DFT results

r2SCAN+rVV10 predicts that a Fe substitutional on Ti (Fe_Ti) in hafnium titanium hydride (HfTiH4) in #166 (site fraction 1/4) (remark: doubtful: it includes the strain energy of another functional's geometry) has a substitution energy E_sub of 2.9 eV.

DFT (PBEsol) predicts that an Al substitutional on Ca (Al_Ca) in palladium calcium selenide (Pd5CaSe) in #123 (site fraction 1/4) has a substitution energy E_sub of -0.4 eV.

PET-MAD-S 1.6 (machine-learned potential) gives a Br substitutional on S (Br_S) (site 3 of 5) in Ta2Mo2S5Te3 in #8 (site fraction 1/10) (remark: doubtful: it includes the strain energy of another functional's geometry) a substitution energy E_sub of 0.2 eV.

DFT (PBEsol) gives Zr substituting for Ti in cubic SrTiO3 in Pm-3m (1 in 7) a substitution energy E_sub of -0.2 eV.